Q: What does HSE06+D3 give for CdTe (cadmium telluride) (space group Pnnm, orthorhombic)?
A: The bulk modulus K at the HSE06 level is 31 GPa, the elastic shear modulus μ at the HSE06 level is 13 GPa, the HSE06 Young's modulus is 34 GPa, the mean sound speed is 1.63 km/s and the smallest directional shear modulus is 8.5 GPa.
In the lab, CdTe (F-43m) shows a shear modulus of 14.2 GPa. In the lab, CdTe (phase not stated) shows a bulk modulus of 44.5 GPa (4 K, adiabatic) and a Young's modulus of 35.9 GPa (polycrystal, 77 K, hot-pressed Irtran).